LaBiCu2O2Se2 (space group P4mm), O on Se's site, site 1b at 0.5 0.5 0.82, in the growth that favours it most / r²SCAN with HSE06 band edges / formation energy (E_F = E_g/2) 1.22 eV
α-MnMoO4-type CrVO4 (space group No. 12), paired Cr-on-V and V-on-Cr antisites, charge: 0 / r²SCAN+U / energy required to interchange two atoms on nearby lattice sites 1.54 eV
wurtzite ZnO, vacancy–Na defect pair (V_O–Na_Zn) / HSE06 / total magnetization for charge state q = +1 0 μ_B / total magnetization for charge state q = -1 0 μ_B
monoclinic ZrO2 (space group No. 14), Y–C defect pair (Y_Zr–C_O) / HSE06 (remark: C_O–Y_Zr(+5) may not be converged) / total magnetization for charge state q = +5 0 μ_B